PBEsol-1/2 gives Sr3SnS4 [R3m, #160] an excess of the least direct gap over the band gap in PBEsol-1/2 of 0.00 eV.